## TiC (space group Fm$\bar{3}$m), V_C–P complex
RPBE on rescaled r2SCAN geometries results
remark: not checked against measurements; the lowest interstitial has a host atom off its site, which may take a high barrier to reach; in the undisturbed crystal it would dissolve less, bind to vacancies more strongly and perhaps move faster
log10 of the vacancies per host atom needed to trap half of the P (100 °C): -44.5
log10 of the vacancies per host atom needed to trap half of the P (400 °C): -24.2
log10 of the vacancies per host atom needed to trap half of the P (800 °C): -14.7